According to rev-vdW-DF2, Ru(tmm)(CO) adsorbed on Al-terminated RuAl(100) (tmm: trimethylenemethane) has a net Bader charge on the adsorbate of -2.11 e, a work function change on adsorption (one adsorbate per 1.07 nm²) of 0.41 eV and a highest harmonic wavenumber of the adsorbate of 3136 cm-1.
At the rev-vdW-DF2 level, COOH adsorbed on Cu(111) shows a net Bader charge on the adsorbate of -0.44 e, a work function change on adsorption (one adsorbate per 0.9 nm²) of -0.40 eV and a highest harmonic wavenumber of the adsorbate of 3445 cm-1.
According to r2SCAN+rVV10, CF3COOH on a Si(100)-(2×1) slab whose dimer atoms each carry one H (coverage 0.85 per nm², intact) (remark: at best metastable, as a reacted form is lower in r2SCAN+rVV10) has a net Bader charge on the adsorbate of -0.06 e and a vacuum level shift on adsorption of 0.10 eV.
At the r2SCAN+rVV10 level, RuO4 on bare low-quartz SiO2(0001) with siloxane bridges (coverage 0.70 per nm², intact) shows a net Bader charge on the adsorbate of -0.01 e and a vacuum level shift on adsorption of 0.01 eV.
At the rev-vdW-DF2 level, CHC on the silicon-terminated (021) surface of C49-phase TiSi2 (lattice parameters a < c < b) shows a net Bader charge on the adsorbate of -1.93 e, a work function change on adsorption (one adsorbate per 1.36 nm²) of -0.11 eV and a highest harmonic wavenumber of the adsorbate of 3002 cm-1.
At the r2SCAN+rVV10 level, W(110) with adsorbed SF6 and no other surface species or termination layer (coverage 0.88 per nm², intact) (remark: at best metastable, as a reacted form is lower in r2SCAN+rVV10) shows a net Bader charge on the adsorbate of -0.08 e and a work function change on adsorption of -0.17 eV.
At the rev-vdW-DF2 level, Ru(CH3NC(CH3)NCH2)(Me-amd)(CO)2 adsorbed on Ru(10-15) (Me-amd: N,N'-dimethylacetamidinate) (remark: some starts fell apart, so it may be short-lived) shows a net Bader charge on the adsorbate of -1.40 e, a work function change on adsorption (one adsorbate per 1.69 nm²) of -1.12 eV and a highest harmonic wavenumber of the adsorbate of 3078 cm-1.
At the rev-vdW-DF2 level, cyclo-C(C)CCHCHCH adsorbed on the Ni/Si-terminated NiSi(111) surface (remark: the surface itself rearranges) shows a net Bader charge on the adsorbate of -2.79 e, a work function change on adsorption (one adsorbate per 1.16 nm²) of -0.54 eV and a highest harmonic wavenumber of the adsorbate of 3126 cm-1.
According to r2SCAN+rVV10, SiH4 on 1 ML H-capped Ge(110) (one H atop each top Ge) (coverage 0.74 per nm², intact) has a net Bader charge on the adsorbate of -0.01 e and a vacuum level shift on adsorption of 0.00 eV.
According to r2SCAN+rVV10, Si(nPr)(OMe)3 adsorbed on hydroxylated anatase TiO2(001), with 4.7 terminal OH per nm² (coverage 0.78 per nm², intact) (remark: the real surface's reconstruction is left out) has a net Bader charge on the adsorbate of 0.24 e and a vacuum level shift on adsorption of -0.82 eV.
At the r2SCAN+rVV10 level, borazine adsorbed on hydroxylated α-Al2O3(0001), with 15.3 bridging OH per nm² (coverage 0.73 per nm², intact) shows a net Bader charge on the adsorbate of 0.00 e and a vacuum level shift on adsorption of 0.01 eV.
According to rev-vdW-DF2, the CH3C(CH3)OH/Mo(110) adsorption system has a net Bader charge on the adsorbate of -0.52 e, a work function change on adsorption (one adsorbate per 1.12 nm²) of -0.78 eV and a highest harmonic wavenumber of the adsorbate of 3405 cm-1.